First-principles data

We ran rev-vdW-DF2+U on VCuI2F (space group #12) (remark: doubtful: differences from other cells or methods may come from unequal k-meshes, smearings or other settings) and found that its largest atomic spin magnetic moment is 2.665 μB. When NbW3Mo2 (space group Amm2) (+2.25% uniaxial strain along [010]) is calculated with DFT (r2SCAN) (remark: doubtful: the k-mesh, or the interpolation on it, may be too coarse), the D(E) averaged from about 0.2 eV below to about 0.2 eV above E_F is 0.412 states/eV per atom. When Li2SrTa2S7 (space group #139) is calculated with PET-MAD-S 1.6 (machine-learned potential), the ΔH_f is -1.35 eV/atom. We ran EAM (force field) on FePtPd6 (space group #123) and found that its compression modulus is 201 GPa. We ran AM05 on InAlO3 (space group #74) (remark: doubtful) and found that its harmonic average of the effective mass of holes over crystal directions is 1.651 m0. When LaBiFe2O6 (space group #146) is calculated with TPSS, the harmonic average of the effective mass of holes over crystal directions is 2.105 m0 and the largest atomic spin magnetic moment is 1.277 μB. When Pt4GeSi3 (space group P21) is calculated with optB88-vdW, the D(E) averaged from about 0.4 eV below to about 0.4 eV above E_F is 0.289 states/eV per atom. We ran HSEsol on ordered Hg0.5Zn0.5Se (space group #160) and found that its calculated minimum direct energy gap is 0.762 eV. We ran rSCAN on GeSiCSn (space group #31) (+3% uniaxial strain parallel to [100]) and found that its D(E) averaged from about 0.2 eV below to about 0.2 eV above E_F is 0.250 states/eV per atom. We ran DFT (r2SCAN) on ordered Si0.5Ge0.5 (space group #194) and found that its volume per atom is 17.8 A^3/atom. We ran PET-OMAD-S (machine-learned potential) on Mg3Zn4S2Se5 (space group #160) and found that its compression modulus is 57 GPa. When ordered Mg0.5Cd0.5S (space group #166) (-2.4% uniaxial strain parallel to [11-20]) is calculated with GLLB-SC (remark: doubtful), the CBM effective mass is 0.33 m0. When tribarium tungstate (space group #148) (+0.8% isotropic strain within the (0001) plane) is calculated with CHGNet 0.3.0 (machine-learned potential), the volume per atom is 19.4 A^3/atom. We ran PET-OMAD-S (machine-learned potential) on YSc2InN4 (space group #139) and found that its configurational energy (I-4m2 ordering taken as zero) is 19.37 meV atom⁻¹. When ordered Cd0.5Hg0.25Zn0.25S (space group #156) (P3m1 ordering, 30% unlike pairs) is calculated with PET-OMAD-S+D3(BJ) (machine-learned potential), the VRH shear modulus G is 17.41 GPa, the modulus of elasticity (Hill average) is 48.09 GPa, the C11 is 88.80 GPa, the C12 is 57.01 GPa, the C13 is 51.23 GPa and the C33 is 112.8 GPa. We ran DFT (PBEsol) on ordered In0.2Ga0.8As0.4Sb0.6 (space group #119) and found that its lowest ω_opt(Γ) (< 0 if imaginary) is 33.41 cm-1.